First-principles data

Within r²SCAN, N12Re5Sc2W in Amm2 (rich: N) is found to have a surface energy of the lowest termination of the easiest face at the N-rich limit of 1.43 J/m² and a work function of the lowest termination of the easiest face at the N-rich limit of 2.41 eV.

Ba8Bi2O11 in P-1 was studied in r²SCAN, where its density equals 6.17 g/cm³, its energy above competing phases equals 39 meV/atom and its cohesive energy equals 4.92 eV/atom.

Within r²SCAN, Ca3SiO in Pm-3m (face: (1 1 0)) is found to have a surface energy of the lowest termination of (110) of 0.87 J/m².

Within r2SCAN+rVV10, Li4Pd2SnGe in R3m is found to have a shear modulus of 34 GPa and a Young's modulus of 88 GPa.